Calculated properties

We ran DFT (r2SCAN) on trigonal K2O7Pb2Si2 in P-3 and found that its electron band mass is 0.56 m_0.
When orthorhombic Pb3S2Se in Imm2 is calculated with DFT-PBE, the electron band mass is 0.15 m_0.
When orthorhombic rubidium aluminate (RbAlO2) in Pna2_1 is calculated with DFT-PBE, the electron band mass is 0.39 m_0.
When triclinic GeSi8Sn3 in P1 is calculated with DFT-PBEsol (remark: doubtful: the gap is so narrow that the bands may be inverted), the electron band mass is 0.26 m_0.
When rhombohedral AlLa2O6Sc in R-3 is calculated with DFT-PBE (remark: doubtful), the electron band mass is 2.86 m_0.
When rhombohedral Al2GaO6Sc in R3 is calculated with DFT-PBE, the electron band mass is 0.44 m_0.
We ran DFT-PBEsol on ZnAlGaSe4 in I-4 and found that its electron band mass is 0.16 m_0.
When rhombohedral Cd3HgSTe3 in R3m is calculated with DFT-PBEsol (remark: doubtful: the gap is so narrow that the bands may be inverted), the electron band mass is 0.03 m_0.